Computed values

PBEsol at r2SCAN's lattice predicts that a N_O-Vac_La pair in A-La2O3 (charge +4, at a 4-fold site of O, C1 symmetry, local vibrational mode: the 2nd highest of 6) (remark: its lab check passed, but had no case like this) has a ν_harm of 1312 1/cm.

CCSD(T)//ωB97X-D3(BJ) predicts that gaseous CoCl2(SMe2) (name: dichloro(dimethyl sulfide)cobalt) (remark: not checked against measurements; a ground state's spin is unsure) has an adiabatic ionization energy of 8.91 eV.

r²SCAN gives the Σ11 (332)[1-10] symmetric tilt grain boundary in rock-salt HfN (remark: not checked against measurements; may depend on the cell's size) a grain-boundary energy γ_GB of 1.538 J/m2 and a V_xs/A of 0.57 Å.

optB88-vdW//rev-vdW-DF2 gives Si3H8* dissociation into SiH3SiH2SiH2* and H* on Si-terminated Mo3Si(110) with 5.9 preadsorbed I atoms per nm² (slab cell with a surface area of 1.35 nm²) (remark: the same calculation in rev-vdW-DF2 missed its lab check on clean surfaces' barriers; it may split as it lands; the barrier may be far too high, as the top wasn't joined to the reactant; getting through the layer probably has a higher barrier; no saddle, as the path falls straight to the products) an energy of the highest point on the proposed path relative to the adsorbed reactant of 1.07 eV.

r²SCAN gives an O atom (bonded to 1 In and 2 Ga; 3.05 Å from the defect) at an O vacancy (charge +2; the missing O was bonded to 2 In, 1 Ga and 1 Zn; nearest metals Ga at 2.1 Å, In at 2.3 Å, Zn at 2.6 Å, In at 3.1 Å and Zn at 3.3 Å) in amorphous InGaZnO_x (In/Ga/Zn molar ratio 1/2/1) (remark: not checked against measurements; a learned potential made the glass; without the cell's charged background, about 0.2 eV higher per unit of positive charge; with the core hole its sign may differ) an initial-state oxygen 1s core-electron binding energy minus its mean value in the film without defects of 0.33 eV and an initial-state contribution to the O 1s binding energy shift, referenced to the same atom with no defect present of 0.14 eV.

r²SCAN gives an O atom (bonded to 1 Ga and 2 Zn; 3.07 Å from the defect) at an O vacancy (charge +2; the missing O was bonded to 4 Zn; nearest metals Zn at 2.1 Å, Zn at 2.4 Å, Zn at 2.6 Å, Zn at 3.0 Å and Ga at 3.2 Å) in amorphous Ga-Zn oxide (Ga:Zn = 1:5) (remark: such values missed their lab check; a learned potential made the glass; includes a lasting rearrangement of the glass) a ¹⁷O quadrupolar coupling constant C_Q of 2.66 MHz and an electric-field-gradient (EFG) asymmetry η of 0.39.

rev-vdW-DF2 predicts that the reaction 2 HfSi(s) + SiH2I2(g) → 3/2 HfSi2(s) + 1/2 HfI4(g) + H2(g) (remark: this method missed its lab check, putting depositions too far uphill) has a ΔE_rxn (electronic) of -0.69 eV, a ΔG at 200 °C with each gas at 1 bar of -0.93 eV, a ΔG at 300 °C with each gas at 1 bar of -0.97 eV and a ΔG at 400 °C with each gas at 1 bar of -1.02 eV.

r²SCAN gives an O atom (bonded to 1 In and 2 Ga; 3.77 Å from the defect) at an O vacancy (charge 0; the missing O was bonded to 3 Ga; nearest metals Ga at 1.4 Å, Ga at 1.7 Å, Ga at 2.0 Å, Ga at 3.3 Å and Ga at 3.7 Å) in amorphous InGaZnO_x (In/Ga/Zn molar ratio 1/4/1) (remark: such values missed their lab check; a learned potential made the glass; includes a lasting rearrangement of the glass) a ¹⁷O quadrupolar coupling constant C_Q of 5.05 MHz and an electric-field-gradient (EFG) asymmetry η of 0.24.

HSE06 predicts that the point defect Zr_Mg in periclase (MgO) (charge 0, spin 1, about D4h symmetry, nucleus: O with 6 Mg at 2.09 to 2.11 Å, 4.71 Å from the atom with the most spin, mean of 8 alike) has an isotropic ¹⁷O hyperfine constant A_iso of -0.61 MHz, a ¹⁷O dipolar hyperfine coupling T (A∥ = a_iso + 2T) of -0.14 MHz, an oxygen-17 quadrupole coupling constant (QCC) of 0.19 MHz, an EFG asymmetry (V_xx − V_yy)/V_zz of 0.30 and an integrated spin magnetization in the atom's Voronoi volume of 0.001 electrons.

HSE06 on r2SCAN geometries gives an H atom (of a hydroxyl; nearest O at 0.979 and 2.02 Å; its O has Zn at 2.04 Å (which has 4 O), Zn at 2.05 Å (4 O), In at 2.14 Å (5 O)) at interstitial H (charge +1; as a hydroxyl; nearest metals In at 2.5 Å, Zn at 2.5 Å, Zn at 2.6 Å, Zn at 2.8 Å and Zn at 2.8 Å) in a-In-Zn-O (cation ratio In:Zn = 1:5) (remark: such values missed their lab check, which had only other elements; a learned potential made the glass; includes a lasting rearrangement of the glass) a nuclear quadrupole coupling constant C_Q of ²H of 0.253 MHz and an electric-field-gradient (EFG) asymmetry η of 0.05.

HSE06 ΔSCF on r2SCAN geometries predicts that an O atom (neighbours Ga at 1.83 Å (which has 4 O), Ga at 1.86 Å (4 O), Ga at 1.92 Å (5 O)) in Ga2O3 in the amorphous state (defect-free quenched configuration #5) (remark: not checked against measurements; a learned potential made the glass) has an O 1s binding energy relative to the average for oxygen in the defect-free film of 0.31 eV.

HSE06 on r2SCAN geometries predicts that an H atom (neighbours Ga at 1.63 Å (which has 3 O), In at 2.36 Å (5 O); nearest O at 2.60 and 2.65 Å) at an O vacancy holding one H (charge 0; as H on metal; the missing O was bonded to 1 In and 2 Ga; nearest metals Ga at 1.8 Å, Ga at 2.2 Å, In at 2.2 Å, Ga at 2.9 Å and Ga at 3.3 Å) in a-In-Ga-O (cation ratio In:Ga = 1:5) (remark: not checked against measurements; a learned potential made the glass; it may ionize in a larger cell; this form is never the stable one in HSE06) has an isotropic ¹H HFCC of 3.5 MHz, a principal hyperfine parameter A_ii of ¹H (smallest in magnitude) of 2.3 MHz, a principal value of A(¹H) with the second-largest magnitude of 2.5 MHz and a principal value of A(¹H) with the largest magnitude of 5.7 MHz.